Computed values

LDA predicts that Ti₂TaCu₆Pt₃ (space group Pmm2, #25) has a mean atomic volume of 13 Å^3/atom.

GGA-PBEsol gives a freestanding sheet of Sb₂S₃ (strained +0.75% along both in-plane axes) a valence band maximum below the vacuum level of 5.4 eV.

HSE06@PBE gives GaAs (biaxially strained by -1.2% in the (110) plane) a calculated minimum direct band gap of 0.951 eV. In experiments on unstrained GaAs (F-43m), the band gap is 1.4 eV (300 K).

PET-OMat-S (machine-learned potential) gives Cs4RhCuC4 (space group P-3m1) (+1.5% biaxial strain in the (11-20) plane) a strain energy E_s of 4.214 meV atom⁻¹ and an average in-plane normal stress (+ tensile, − compressive) of 1.490 GPa.

SCAN gives MnS₂ (space group Pa3̄, #205) a near-Fermi-level density of states (DOS, window half-width ≈ 0.4 eV) of 0.137 states/eV per atom, a spin polarization near E_F of -85.25 % and a maximum local spin moment of 1.150 μB. Experiment gives MnS2 (pyrite, Pa-3) an ordered moment of 5 μB (for Mn).

GGA-PBEsol gives RhCo₇ (space group C2/m, #12) (+2% uniaxial deformation along [001]) a magnetization M of 1.5 μB/atom.

GGA-PBEsol predicts that PtCuAl (space group P3m1, #156) has a (ρλ)_avg over directions of 8.168 10⁻¹⁶ Ω m², a ρλ perpendicular to the c-axis of 8.436 10⁻¹⁶ Ω m², a (ρλ)_c of 7.681 10⁻¹⁶ Ω m², a ν (Hill average) of 0.343, a polycrystalline longitudinal sound velocity of 4.674 km/s and a polycrystalline shear wave velocity of 2.285 km/s.

r2SCAN+rVV10 gives Al₂B₄N₅P (space group Cm, #8) (under an applied pressure of 1.5 GPa) a lattice parameter along the a axis of 14.51 Å, a unit-cell parameter b of 2.574 Å, a lattice constant c of 8.125 Å, a density of 2.380 g cm⁻³, a mean nearest-neighbour distance of 1.542 Å and a minimum first-shell distance around Al of 1.736 Å.

GGA-PBE gives Cd₂HfZrO₆ (space group P4/mmm, #123) a formation energy of -2.2 eV atom⁻¹.

RPBE+D3 predicts that Ag3Bi2SbS6 (space group P-3m1) has a mean atomic volume of 22 Å^3/atom.

GFN1-xTB (tight binding) predicts that SnSi₅C₆ (space group P3m1, #156) has a mean atomic volume of 12 Å^3/atom.

Tersoff (force field) gives Ge3Si2 (space group R3m) (-2.4% biaxial strain in the (0001) plane, other dimensions held) a strain energy E_s of 17.51 meV atom⁻¹ and an average in-plane normal stress (+ tensile, − compressive) of -5.707 GPa.

GGA-PBEsol predicts that B2 HfCo (space group Pm3̄m, #221) (remark: not the ground state) has a near-Fermi-level density of states (DOS, window half-width ≈ 0.2 eV) of 1.073 states/eV per atom, a Fermi-surface average of v_F of 3.897 10⁵ m/s, a spin polarization near E_F of -13.53 %, a stiffness matrix element C11 of 220.2 GPa and a stiffness matrix element C44 of 53.28 GPa.

LDA gives MgSc₄CdAl₂ (space group R3̄m, #166) ((101̄0) biaxial strain, ε_∥ = -3%, ε_⊥ = 0) a mean nearest-neighbour distance of 2.836 Å, a minimum first-shell distance around Cd of 2.836 Å and a distance from cadmium to the furthest atom in its first coordination sphere of 2.914 Å.

HSE06@PBE gives ZnTe (space group P6₄22, #181) (biaxially strained by +1.5% in the (0001) plane) a calculated energy band gap of 1.0 eV. As measured, unstrained ZnTe (zincblende, F-43m) has a band gap of 2.3 eV.

LDA predicts that a freestanding sheet of YCI (uniaxial strain of +4.5% in the sheet plane, transverse to the shortest primitive vector) has a lattice parameter along the a axis of 3.791 Å, a unit-cell parameter b of 7.436 Å, a mean nearest-neighbour distance of 2.237 Å, a thickness excluding van der Waals radii of 6.719 Å, a minimum first-shell distance around C of 1.320 Å and a distance from carbon to the furthest atom in its first coordination sphere of 1.320 Å.